| Compound | System | Theory | Remark | Result |
|---|---|---|---|---|
| amorphous Ga-Zn-O with Ga:Zn = 1:1 | O atom (bonded to 1 Ga and 3 Zn; 2.62 Å from the defect) at an O vacancy holding one H (charge +1; as H on metal; the missing O was bonded to 1 Ga and 3 Zn; nearest metals Zn at 1.7 Å, Zn at 2.0 Å, Ga at 2.1 Å, Zn at 2.9 Å and Ga at 3.4 Å) | HSE06 on r2SCAN geometries | such values missed their lab check; a learned potential made the glass; the sign means little, as η is near 1 | oxygen-17 quadrupolar coupling C_Q -2.30 MHz |
| amorphous phase of In-Ga-Zn-O with 3:2:1 cation stoichiometry | O atom (bonded to 2 In and 1 Ga; 2.94 Å from the defect) at an O vacancy with one H 3.5 Å away (charge -1; as H on metal; the missing O was bonded to 1 Ga and 3 Zn; the metals nearest to the vacant site are Zn at 1.5 Å, Ga at 1.7 Å, Zn at 2.0 Å, In at 3.3 Å and Ga at 3.5 Å) | LAK on r2SCAN geometries | such values missed their lab check; a learned potential made the glass; metals trap two of the electrons, and in HSE06 such forms are almost never as stable as charge +1 | oxygen-17 quadrupolar coupling C_Q 5.24 MHz |
| amorphous phase of In-Ga-Zn-O with 1:3:2 cation stoichiometry | O atom (bonded to 2 Ga and 2 Zn; to 1 In, 2 Ga and 1 Zn without the defect; 2.90 Å from the defect) at interstitial H (charge -1; as a hydroxyl; nearest metals Ga at 2.3 Å, Zn at 2.5 Å, Zn at 3.0 Å, In at 3.2 Å and Zn at 3.4 Å) | LAK on r2SCAN geometries | such values missed their lab check; a learned potential made the glass; metals trap two of the electrons, and in HSE06 such forms are almost never as stable as charge +1 | oxygen-17 quadrupolar coupling C_Q -3.18 MHz |
| amorphous In-Ga-O with In:Ga = 1:1 | O atom (neighbours Ga at 1.92 Å (which has 5 O), In at 2.11 Å (5 O), In at 2.23 Å (6 O), In at 2.40 Å (4 O); 2.73 Å from the defect) at an O vacancy (charge 0; the missing O was bonded to 2 In and 1 Ga; nearest metals Ga at 1.6 Å, In at 2.0 Å, In at 2.3 Å, In at 3.6 Å and In at 3.7 Å) | r²SCAN | such values missed their lab check; a learned potential made the glass | oxygen-17 quadrupolar coupling C_Q -2.25 MHz; η (EFG) 0.23 |
| amorphous-phase InGaZnO4 | O atom (bonded to 1 In, 2 Ga and 1 Zn; 3.11 Å from the defect) at an O vacancy holding one H (charge -1; as H on metal; the missing O was bonded to 1 In and 2 Ga; nearest metals Ga at 1.7 Å, Ga at 1.8 Å, In at 2.4 Å, Zn at 2.8 Å and Zn at 3.2 Å) | HSE06 on r2SCAN geometries | such values missed their lab check; a learned potential made the glass; metals trap two of the electrons, and in HSE06 such forms are almost never as stable as charge +1 | oxygen-17 quadrupolar coupling C_Q 3.76 MHz |
| amorphous In-Zn-O with In:Zn = 1:2 | O atom (bonded to 2 In and 2 Zn; 2.47 Å from the defect) at interstitial H (charge -1; as H on metal; nearest metals Zn at 1.6 Å, In at 1.9 Å, Zn at 2.1 Å, Zn at 2.6 Å and Zn at 3.2 Å) | r²SCAN | such values missed their lab check; a learned potential made the glass; usually not the lowest form at this charge; the sign means little, as η is near 1 | oxygen-17 quadrupolar coupling C_Q -1.45 MHz; η (EFG) 0.90 |
| amorphous phase of In-Ga-Zn-O with 5:1:6 cation stoichiometry | O atom (bonded to 2 In, 1 Ga and 1 Zn; 3.07 Å from the defect) at an O vacancy (charge 0; the missing O was bonded to 3 In; nearest metals In at 1.5 Å, In at 2.2 Å, In at 2.6 Å, In at 3.5 Å and Zn at 3.5 Å) | LAK on r2SCAN geometries | such values missed their lab check; a learned potential made the glass; includes a lasting rearrangement of the glass | oxygen-17 quadrupolar coupling C_Q 3.85 MHz |
| amorphous Ga-Zn-O with Ga:Zn = 5:1 | O atom (bonded to 3 Ga; 3.68 Å from the defect) at an O vacancy (charge +2; the missing O was bonded to 3 Ga; nearest metals Ga at 2.6 Å, Ga at 2.7 Å, Ga at 2.8 Å, Ga at 3.0 Å and Ga at 3.4 Å) | LAK on r2SCAN geometries | such values missed their lab check; a learned potential made the glass | oxygen-17 quadrupolar coupling C_Q -4.48 MHz |
| amorphous phase of In-Ga-Zn-O with 1:4:1 cation stoichiometry | O atom (bonded to 1 In and 2 Ga at 1.82 to 2.16 Å), sample 7, generated by quenching, no defect introduced | HSE06 on r2SCAN geometries | such values missed their lab check; a learned potential made the glass | oxygen-17 quadrupolar coupling C_Q 5.21 MHz |
| amorphous In-Zn oxide (In:Zn = 5:1) | O atom (bonded to 3 In and 1 Zn; 3.66 Å from the defect) at an O vacancy holding one H (charge +1; as H on metal; the missing O was bonded to 2 In and 2 Zn; nearest metals Zn at 1.9 Å, In at 2.2 Å, In at 2.3 Å, Zn at 2.7 Å and In at 3.8 Å) | LAK on r2SCAN geometries | such values missed their lab check; a learned potential made the glass | oxygen-17 quadrupolar coupling C_Q 1.49 MHz |
| amorphous Ga-Zn oxide (Ga:Zn = 1:5) | O atom (bonded to 4 Zn; to 5 Zn without the defect; 3.00 Å from the defect) at an O vacancy holding two H (charge +2; as one H on metal and a hydroxyl; the missing O was bonded to 1 Ga and 3 Zn; nearest metals Ga at 1.7 Å, Zn at 2.1 Å, Zn at 2.1 Å, Zn at 2.3 Å and Zn at 3.4 Å) | HSE06 on r2SCAN geometries | such values missed their lab check; a learned potential made the glass; the sign means little, as η is near 1 | oxygen-17 quadrupolar coupling C_Q -1.93 MHz |
| amorphous phase of In-Ga-Zn-O with 5:1:3 cation stoichiometry | O atom (bonded to 3 In and 1 Zn; 3.37 Å from the defect) at an O vacancy holding one H (charge -1; as H on metal; the missing O was bonded to 3 In and 1 Zn; nearest metals In at 1.6 Å, In at 2.0 Å, Zn at 2.1 Å, In at 2.7 Å and In at 3.4 Å) | r²SCAN | such values missed their lab check; a learned potential made the glass; it may ionize in a larger cell; metals trap two of the electrons, and in HSE06 such forms are almost never as stable as charge +1 | oxygen-17 quadrupolar coupling C_Q -1.84 MHz; η (EFG) 0.26 |